{"compound": "AlN", "system": "(v_{Al} + Zr_{Al}) complex, charge +1, spin 3/2, about Cs symmetry, nucleus: Al with 4 N at 1.87 to 1.88 Å, 1.87 Å from the atom with the most spin, mean of 2 alike", "method": "DD-PBE0 on HSE06 geometries", "remark": "the ground state is unsure; the isotropic part lacks core polarization", "isotropic hyperfine parameter a for ²⁷Al [MHz]": -9.56, "²⁷Al dipolar hyperfine coupling b (A∥ = a_iso + 2b) [MHz]": 0.40}
{"compound": "α-Al2O3", "space_group": "R-3c", "system": "C on O's site next to Y on Al's site, charge +1, spin 1/2, about C1 symmetry, nucleus: Al with 5 O at 1.86 to 1.99 Å and 1 C at 2.10 Å, 2.1 Å from the atom with the most spin", "method": "HSE", "remark": "a lower, rearranged state exists; the isotropic part lacks core polarization", "isotropic hyperfine parameter a for ²⁷Al [MHz]": 38.3, "²⁷Al dipolar hyperfine coupling b (A∥ = a_iso + 2b) [MHz]": 6.73}